Calculated properties

1. La₃EuSb₂Te₃ in P6₃/mcm: GGA-PBE total magnetic moment per atom 0.81 μ_B/atom
2. Ni₂FeAl in Fm3̄m: r²SCAN total magnetic moment per atom 0.94 μ_B/atom